formula	symmetry	theory	result	measured
K2Si4O9	P-3	r²SCAN	mass density 2.30 g cm⁻³; cohesive energy of the solid 5.90 eV per atom	K2Si4O9 (phase not stated): density = 2.335 g/cm³
Sr3Zr2O7	Cmc21	r2SCAN+rVV10	mass density 5.26 g cm⁻³; formation energy ΔEcp relative to the most competing phases 11 meV atom⁻¹; cohesive energy of the solid 6.69 eV per atom	-
Mg2BeBr6	P-31m	rev-vdW-DF2	mass density 3.95 g cm⁻³; formation energy ΔEcp relative to the most competing phases 96 meV atom⁻¹	-
Rb2LiVO4	Cmc21	r2SCAN+rVV10	mass density 3.69 g cm⁻³; formation energy ΔEcp relative to the most competing phases -19 meV atom⁻¹; cohesive energy of the solid 4.92 eV per atom	-